- monoclinic HfO₂, interstitial H atom next to S incorporated on the O sublattice: DFT (r2SCAN) (remark: a level of S_O–H_i may be missing) binding energy Eb (energy cost of separating the pair) for S_O²⁺ + Hᵢ¹⁺ → (S_O–Hᵢ)³⁺ -0.02 eV, binding energy Eb (energy cost of separating the pair) for S_O⁰ + Hᵢ¹⁺ → (S_O–Hᵢ)¹⁺ 0.35 eV, binding energy Eb (energy cost of separating the pair) for S_O⁰ + Hᵢ¹⁻ → (S_O–Hᵢ)¹⁻ 0.34 eV